| Crystal | Space group | System | Theory | Remark | E_f [eV] |
|---|---|---|---|---|---|
| Ta₂LuYO₈ | C2, No. 5 | neutral oxygen self-interstitial, pure-element reservoirs, 24-atom supercell | SevenNet-0 (machine-learned potential) | - | 1.88 |
| Mo₂Se₃Te | P3m1, No. 156 | neutral interstitial hydrogen atom, pure-element reservoirs, 24-atom supercell | PBE+D3(BJ) | - | 1.01 |
| delta-WC | - | neutral tungsten vacancy defect, in the carbon-rich limit, using a cell of 36 atoms | SCAN | doubtful: it includes the strain energy of another functional's geometry | 6.34 |
| Nb₈As₃P₅ | Cm, No. 8 | neutral arsenic self-interstitial, pure-element reservoirs, 32-atom supercell | DFT (PBE) | doubtful: it includes the strain energy of another functional's geometry | 4.55 |
| Ni₃CoTi₂Si₆ | Amm2, No. 38 | neutral nickel-on-silicon antisite (next to 2 Co, 2 Ni, 4 Si and 2 Ti), pure-element reservoirs, 24-atom supercell | r2SCAN meta-GGA | doubtful: it includes the strain energy of another functional's geometry | 1.33 |
| SnHf₂SiO₈ | I4̄m2, No. 119 | neutral tin vacancy defect, pure-element reservoirs, 48-atom supercell | WC | doubtful: it includes the strain energy of another functional's geometry | 9.29 |
| Zn₄MgO₅ | R3m, No. 160 | neutral oxygen vacancy defect (site 1 of 5), pure-element reservoirs, 30-atom supercell | r2SCAN meta-GGA | - | 4.71 |
| ScYN₂ | P1̄, No. 2 | neutral scandium-on-yttrium antisite (site 2 of 2), pure-element reservoirs, 24-atom supercell | DFT-LDA | - | -0.48 |